First-principles data

Crystal; System; Theory; Remark; Result
gallium dangling bond back-bonded to three arsenic atoms near the interface of Al₂O₃ with the (110) surface of In₀.₅Ga₀.₅As; 1.2 Å into the In0.5Ga0.5As from interface 1, the upper (110) face of In0.5Ga0.5As against Al2O3, total charge 0, reaction: Ga• + NH3 → Ga-NH2 + H; LC-ωPBE; "one path at one site in one model; the dangling bond's spin starts on another atom; the released atom ends up bonded, not free; not checked against measurements"; "EIS − E(DB⁰) − E(NH₃, gas) -0.03 eV; saddle-point energy relative to the neutral dangling bond and NH₃ at infinite separation 1.26 eV; relative energy of the final state (zero: separated neutral dangling bond and NH₃ gas molecule) -0.63 eV"
a Si dangling bond (backed by two Si and one Ge) near the interface of HfO2/SiO2 on Si0.75Ge0.25(001) strained to Si; 0.4 Å into the Si0.75Ge0.25 from interface 1, the upper (001) face of Si0.75Ge0.25 against SiO2, total charge 0, reaction: Si• + NH3 → Si-NH2 + H; RPBE; "one path at one site in one model; the bonds that change differ from those named; the released atom ends up bonded, not free; not checked against measurements"; "EIS − E(DB⁰) − E(NH₃, gas) -0.39 eV; saddle-point energy relative to the neutral dangling bond and NH₃ at infinite separation 1.12 eV"
SiO₂ on biaxially strained Si₀.₅Ge₀.₅(001) (in-plane lattice constant of Si); Si dangling bond (backed by two Si and one Ge, a model of the Pb1 centre) near the interface, 1.0 Å into the Si0.5Ge0.5 from interface 1, total charge 0, reaction: Si• + NH3 → Si-NH2 + H; RPBE; "one path at one site in one model; the bonds that change differ from those named; the released atom ends up bonded, not free; not checked against measurements"; "EIS − E(DB⁰) − E(NH₃, gas) 0.76 eV; saddle-point energy relative to the neutral dangling bond and NH₃ at infinite separation 2.36 eV"
a C dangling bond (backed by three Si) near the interface of SiO2 on the polar faces of 4H-SiC; 0.8 Å into the 4H-SiC from interface 2, the C face, (000-1), of 4H-SiC against SiO2, total charge 0, reaction: C• + NH3 → C-NH2 + H; r²SCAN+rVV10; "one path at one site in one model; not checked against measurements"; "EIS − E(DB⁰) − E(NH₃, gas) 0.54 eV; saddle-point energy relative to the neutral dangling bond and NH₃ at infinite separation 2.38 eV; relative energy of the final state (zero: separated neutral dangling bond and NH₃ gas molecule) 1.67 eV"